When a Cl atom (bonded to Ta; Cl-Ta 2.25 Å) of intact adsorbed TaCl5 on bare Si0.5Ge0.5(100), with buckled dimers (p(2×2)) (coverage 0.82 per nm²) is calculated with PBEsol ΔSCF on r2SCAN+rVV10 geometries (remark: not checked against measurements; one random arrangement of the alloy; partly dissociated, with a bond stretched by over 18%; less sure, as electrons probably drifted into a level that the hole pulls down), the core-level Cl 2p3/2 binding-energy shift relative to Cl bonded to Ta in gaseous TaCl5, a mean over 5 such atoms is -1.37 eV. When the gas-phase dissociative ionization e⁻ + Hf(NH2)3(NMe2) → Hf(NH2)3 + NMe2⁺ (rearranged) + 2 e⁻ is calculated with B2GP-PLYP-D3(BJ)//ωB97X-D3(BJ) (remark: not checked against measurements), the thermodynamic energy threshold E_thr at 0 K is 9.87 eV. We ran G0W0@ωB97X-D3(BJ)//ωB97X-D3(BJ) on gaseous Ti(NCO)(NMe2)3 (name: tris(dimethylamido)(isocyanato)titanium) (remark: not checked against measurements) and found that its binding energy of occupied level 13 counted down from the HOMO, degenerate levels counted once is 16.5 eV, its binding energy of occupied level 14 counted down from the HOMO, degenerate levels counted once is 20.0 eV, its binding energy of occupied level 15 counted down from the HOMO, degenerate levels counted once is 23.0 eV, its binding energy of occupied level 16 counted down from the HOMO, degenerate levels counted once is 27.3 eV, its binding energy of occupied level 17 counted down from the HOMO, degenerate levels counted once is 27.3 eV and its binding energy of occupied level 18 counted down from the HOMO, degenerate levels counted once is 32.5 eV. When monolayer SiGeSeTe in the SnS structure (Si, Te above, Ge, Se below) (initialized with a polar distortion and relaxed) is calculated with r2SCAN+rVV10 (remark: not checked against measurements; the polarization's branch is taken from another method; another form is lower than the polar one), the 2D in-plane polarization Pin is 457 pC/m and the Z_eff per metal atom over its polar displacement is 5.9 e.